Simulation summary

At the r2SCAN level, Zn2GaO2N (space group Cmc21) shows a shear modulus of 60.3 GPa, a Young's modulus of 161 GPa, a Poisson ratio of 0.33, a density of 5.83 g/cm³, a hydrostatic bulk modulus of 160 GPa and a universal anisotropy index of 0.20. According to r2SCAN, ZrPt3Al2 (space group P63/mmc) has a shear modulus of 75.0 GPa, a Young's modulus of 199 GPa, a Poisson ratio of 0.32, a density of 12.5 g/cm³, a hydrostatic bulk modulus of 188 GPa and a universal anisotropy index of 0.15.